First-principles data

ordered Sn$_{0.25}$Si$_{0.75}$ (P2$_1$/m, No. 11) (keeping the GeSi$_3$ lattice) was studied in optB88-vdW (remark: doubtful), where its electronic density of states near the Fermi level (within about 0.4 eV) equals 0.109 states/eV per atom.
Sr$_2$Cd$_4$TlIn (R-3m, No. 166) was studied in PET-OMAD-S (machine-learned potential), where its frequency of the lowest Γ-point optical mode (negative values denote imaginary frequencies) equals 35.35 1/cm.